Simulation summary

Q: What does rev-vdW-DF2 give for LaSbTe (Pnma)?
A: The total magnetic moment per atom is 0.0 μ_B/atom.